{"formula": "surface reaction Ta(NH2)F3(a) → Ta(NH2)F2(a) + F(a) on the N termination of ε-TaN(10-11)", "xc": "r2SCAN+rVV10//rev-vdW-DF2", "remark": "the same calculation in rev-vdW-DF2 missed its lab check", "forward barrier Ea,fwd, referenced to the adsorbed reactant [eV]": 0.80}
{"formula": "the reaction OC(O)CFO* → OC(O)CO* + F* on Cu(111)", "xc": "r2SCAN+rVV10//rev-vdW-DF2", "remark": "the same calculation in rev-vdW-DF2 missed its lab check", "forward barrier Ea,fwd, referenced to the adsorbed reactant [eV]": 0.92}